Compound; Space group; Method; Result; experiment
CuAu-I Ga0.5Al0.5As; -; r2SCAN; "density 4.48 g/cm³; energy above competing phases 4 meV/atom; cohesive energy 3.58 eV/atom"; -
Ca3N22; Cmmm, orthorhombic; r2SCAN; "density 1.34 g/cm³; energy above competing phases 63 meV/atom; cohesive energy 4.64 eV/atom; states at Fermi level 0.46 per eV per atom"; -
willemite (zinc orthosilicate); -; r2SCAN+rVV10; "density 4.29 g/cm³; energy above competing phases -24 meV/atom; cohesive energy 5.09 eV/atom"; density = 4 g/cm³ (willemite, specific gravity)
Sr2NiO4; Pnma; r2SCAN; "density 4.85 g/cm³; energy above competing phases 174 meV/atom; cohesive energy 4.87 eV/atom"; -
Y3ThN4; R-3m, rhombohedral; r2SCAN+rVV10; "density 7.55 g/cm³; energy above competing phases 27 meV/atom; cohesive energy 6.78 eV/atom; states at Fermi level 0.20 per eV per atom"; -
RbTi10Nb5Tl2PbSn4; C2/m; r2SCAN; "density 7.34 g/cm³; energy above competing phases 50 meV/atom; cohesive energy 4.59 eV/atom; states at Fermi level 0.86 per eV per atom"; -
La2LuGa4AlO12; Ibca; r2SCAN; "density 6.56 g/cm³; energy above competing phases 23 meV/atom; cohesive energy 5.96 eV/atom"; -
BiTi6S13Cl; P1, triclinic; HSE06+D3; "density 3.90 g/cm³; energy above competing phases 59 meV/atom"; -
La4O4NF; P2/m, monoclinic; r2SCAN; "density 6.39 g/cm³; energy above competing phases 37 meV/atom; cohesive energy 6.63 eV/atom"; -
Ti9GeS16; P-3m1, trigonal; r2SCAN; "density 3.49 g/cm³; energy above competing phases 65 meV/atom; cohesive energy 5.02 eV/atom; states at Fermi level 0.50 per eV per atom"; -
RbBaZrNbO6; R-3m; r2SCAN; "density 5.94 g/cm³; energy above competing phases -2 meV/atom; cohesive energy 6.37 eV/atom"; -
Ca7AgMg16F48; C2/m, monoclinic; r2SCAN0; density 3.05 g/cm³; -
Zr2InCBi; R3m, rhombohedral; r2SCAN; "density 8.27 g/cm³; energy above competing phases 74 meV/atom; cohesive energy 5.33 eV/atom; states at Fermi level 0.38 per eV per atom"; -
UReB4; Cmmm, orthorhombic; r2SCAN; "density 12.55 g/cm³; energy above competing phases -10 meV/atom; states at Fermi level 0.33 per eV per atom"; -
RaBa3Al8O16; P-31m, trigonal; r2SCAN; "density 4.48 g/cm³; energy above competing phases 12 meV/atom; cohesive energy 6.23 eV/atom"; -
RbKCuVSe4; F222; r2SCAN+rVV10; "density 4.16 g/cm³; energy above competing phases 2 meV/atom; cohesive energy 3.76 eV/atom"; -